Simulation summary

MoO2Cl2 adsorbed on a full inhibitor layer of acetylacetone (enol) (bound by Hacac + OH* → C5H7O2* + H2O; 3.3 per nm²), less one molecule per cell, on amorphous HfO2 surface with an OH density of 6.7 nm⁻² (1.19 nm² cell) was studied in r2SCAN+rVV10 (remark: one patch of a glass that a learned potential made), where its shortest distance from the molecule's Cl to the surface's Hf equals 3.08 Å, its shortest distance from the molecule's O to the surface's Hf equals 2.44 Å, its shortest distance from the molecule's Mo to an inhibitor's O equals 2.06 Å, its precursor Mo height above the top non-hydrogen atom of the undisturbed layer equals -2.4 Å and its net molecular charge in the adsorbed state (Bader partitioning) equals -0.22 e.